| Crystal | Space group | Functional | Electron-phonon resistivity at 300 K [μΩ·cm] |
|---|---|---|---|
| cubic MgAuPtAl | F-43m | r²SCAN | 10.4 |